Simulation summary

transition-state theory on HSE06-D3(BJ)//r2SCAN+rVV10 gives the reaction O-H* + AsH3 → O-AsH2* + H2 on amorphous Al₂O₃ with 7.2 OH/nm² (1.11 nm² cell, gas at 10 Pa) (remark: r2SCAN+rVV10 missed its lab check on sticking probabilities; a lower path may exist; a product has no bond to the surface, and might desorb; includes a surface proton's move; one patch of a glass that a learned potential made; the slab has a lower form) a log10 of the net rate per site in s⁻¹, ignoring competing reactions (150 °C) of -18.0, a log10 of the net rate per site in s⁻¹, ignoring competing reactions (250 °C) of -14.5, a log10 of the net rate per site in s⁻¹, ignoring competing reactions (350 °C) of -12.1 and a log10 of the net rate per site in s⁻¹, ignoring competing reactions (450 °C) of -10.4.
a collision-limit estimate on PBE0-D3(BJ) gives the gas-phase reaction MoEt5 → MoEt4 + Et (remark: not checked against measurements) a log10 of an upper bound on the high-pressure rate constant in s⁻¹ (200 °C) of 9.8, a log10 of an upper bound on the high-pressure rate constant in s⁻¹ (300 °C) of 11.7 and a log10 of an upper bound on the high-pressure rate constant in s⁻¹ (400 °C) of 13.0.
CCSD(T)//PBE0-D3(BJ) gives the gas-phase reaction GeH3Me → GeH2 + CH4 (remark: not checked against measurements) a reaction enthalpy at 298 K of 131.0 kJ/mol.
optB86b-vdW gives AbC AcB-stacked antiparallel bilayer SnSe₂ (under a vertical pressure of 2 GPa, sites lettered from the bottom, anions in capitals) (remark: not checked against measurements) a valence band maximum relative to the vacuum above of -6.012 eV and a conduction band minimum relative to the vacuum above of -5.449 eV.
HSE06 on r2SCAN geometries gives an O atom (bonded to 2 In and 1 Ga at 1.79 to 2.11 Å) in amorphous oxide of In and Ga in the atomic ratio 1:1 (defect-free, quenched sample 2) (remark: such values missed their lab check; a learned potential made the glass) a quadrupole coupling C_Q of ¹⁷O of 4.74 MHz.
transition-state theory on HSE06-D3(BJ)//r2SCAN+rVV10 gives the reaction O-H* + Ru(EtCp)2 → O-Ru(EtCp)* + EtCpH (Ru(EtCp)2 = bis(ethylcyclopentadienyl)ruthenium) at a full inhibitor layer of aniline (bound by aniline + OH* → C6H6N* + H2O; 2.3 per nm²) on hydroxylated m-ZrO₂(-111), bridging OH coverage 4.5 nm⁻² (1.33 nm² cell, gas at 10 Pa) (remark: not checked against measurements; from a constrained structure, not a true saddle; with estimated vibrations) a Arrhenius activation energy of the reaction from the adsorbed state (250 °C) of 2.12 eV, a log10 of the rate constant of the reaction from the adsorbed state in s⁻¹ (250 °C) of -7.9 and a log10 of the reaction probability per collision (250 °C) of -16.5.
r²SCAN predicts that an O vacancy near the interface of amorphous Hf0.5Zr0.5O2 on amorphous SiO2 (5.6 Å into the amorphous Hf0.5Zr0.5O2 from interface 1, at a site bonded to 3 Zr) (remark: one site in one model; shallow levels aren't counted; a lower structure may be missing) has a stable charge with the Fermi level at the VBM of amorphous Hf0.5Zr0.5O2 of 2 e and a stable charge with the Fermi level at the CBM of amorphous Hf0.5Zr0.5O2 of -2 e.
optB88-vdW//rev-vdW-DF2 gives the (110) face of titanium monosilicide (Pnma, orthorhombic) (outer planes as cut: Ti/Si/Si/Ti at depths of 0.0/0.4/0.7/1.1 Å, axes: 6.5 × 3.6 × 5.0 Å) (remark: not checked against measurements) a surface energy of 1.9 J/m².
HSE06-D3(BJ)//r2SCAN+rVV10 with a ωB97M-V cluster correction gives the etch step (*O)2Si(CH3)2 + HF(g) + NH3(g) → (*O)2SiF(CH3) + CH4(g) + NH3(g) (HF replacing CH3, with NH3 as the proton's relay) on amorphous SiO₂ functionalized with Si-CH₃ at 4.1 groups per nm² (at the Si that starts bonded to O at 1.64, O at 1.65, C at 1.84 and C at 1.85 Å, whose 1.84 Å bond breaks, 1.45 nm² cell) (remark: not checked against measurements; a better way to the gas may need less; may include the release of crowding strain; one patch of a glass that a learned potential made; one site of one small amorphous model) a desorption energy of both gaseous products of 0.42 eV.
r²SCAN predicts that hydrogen interstitial (H_i) in a-In-Ga-Zn-O with In:Ga:Zn = 5:1:6 (mean over samples) (remark: a learned potential made the glass; not checked against measurements; the RPA puts such levels lower in energy; some of its traps are shallow in r2SCAN, and may ionise in a larger cell) has a transition level below conduction band (+1/-1, between each charge's most stable site) of -0.83 eV.
LDA predicts that HfO₂ + 6.25 at.% Be (cation basis), orthorhombic Pbca, antipolar, with 3.12% of O sites empty to balance the dopant charge (stress-free, one quasi-random Hf30Be2O62 cell) (remark: not checked against measurements) has an energy relative to the polar Pca21 phase of -2.9 meV per formula unit.
HSE06 predicts that Bᵢ in monoclinic hafnium(IV) oxide (P2₁/c, monoclinic) (charge 0, spin 1/2, about C1 symmetry, nucleus: O with 1 B at 1.48 Å and 3 Hf at 2.10 to 2.21 Å, 1.48 Å from the atom with the most spin) (remark: this charge is never the stable one) has a principal ¹⁷O hyperfine value (smallest in size) of -3.31 MHz, a principal ¹⁷O hyperfine value (middle in size) of -5.07 MHz, a principal ¹⁷O hyperfine value (largest in size) of -24.0 MHz and a core-polarization part of the isotropic ¹⁷O hyperfine coupling of 3.29 MHz.